Calculated properties

a free-standing (011) film of 8 cation layers cut from antipolar orthorhombic (Pbca) ZrO2, indexed on a 10.1 × 5.3 × 5.1 Å cell, with 6 H2O taken up on each face per 74 Å² cell
functional: LDA on r2SCAN+rVV10 geometries
remark: not checked against measurements; sensitive to the arrangement of H
unsigned vacuum potential jump ΔV_vac between opposite faces: 0.01 eV

a free-standing (001) film of 6 cation layers cut from non-polar orthorhombic (Pbcn) HfO2, indexed on a 4.9 × 5.7 × 5.2 Å cell, with 2 H2O taken up on each face per 28 Å² cell
functional: r2SCAN on r2SCAN+rVV10 geometries
remark: not checked against measurements; sensitive to the arrangement of H
unsigned vacuum potential jump ΔV_vac between opposite faces: 0.00 eV

unsupported 6-cation-layer Hf₀.₅Zr₀.₅O₂ (001) slab cleaved from the monoclinic P21/c phase, Hf and Zr on alternating planes, each surface covered with 2 HF per 27 Å² cell
functional: LDA on r2SCAN+rVV10 geometries
remark: not checked against measurements; sensitive to the arrangement of H
unsigned vacuum potential jump ΔV_vac between opposite faces: 1.14 eV